Simulation summary

Crystal, Space group, Case, Theory, Remark, Result
amorphous indium-zinc oxide (1:5 In:Zn), -, "O atom (bonded to 2 In and 1 Zn; to 2 In and 2 Zn without the defect; 2.76 Å from the defect) at an O vacancy holding one H (charge -1; as H on metal; the missing O was bonded to 2 In and 1 Zn; nearest metals In at 1.7 Å, Zn at 1.8 Å, In at 2.6 Å, Zn at 2.8 Å and In at 3.0 Å)", HSE06 on r2SCAN geometries, "such values missed their lab check; a learned potential made the glass; it may ionize in a larger cell; metals trap two of the electrons, and in HSE06 such forms are almost never as stable as charge +1; the sign means little, as η is near 1", ¹⁷O quadrupolar coupling constant C_Q -2.43 MHz
wurtzite GaN, P63mc, "B on Ga's site next to Mn on Ga's site, charge +2, spin 1, about Cs symmetry, nucleus: Ga with 4 N at 1.94 to 2.02 Å, 3.18 Å from the atom with the most spin, mean of 2 alike", DD-PBE0 on HSE06 geometries, the isotropic part lacks core polarization, ⁶⁹Ga isotropic hyperfine coupling 23.8 MHz; Ga-69 dipolar hyperfine constant A_dip (A∥ = A_iso + 2A_dip) 1.70 MHz
alpha-quartz SiO2, P3_221, "(H_i + V_O) complex, net spin 0 μB at charge +1 and 1 μB at charge 0", HSE06 hybrid DFT, one charge is never the lowest (negative U); one vibration describes it poorly; from an extrapolated curve; such values missed their lab check, dimensionless Huang–Rhys coupling constant S for the defect relaxing in charge state 0 from its charge +1 geometry 180
3C-SiC, F-43m, "C on Si's site next to a vacancy of Si, 3C polytype, charge -1, Cs symmetry, local vibrational mode: the 3rd highest of 3, mostly of atoms other than the defect's C, in a phonon gap", HSE06 at r2SCAN's lattice, "its lab check passed, but had no case like this", ω_harm 707 1/cm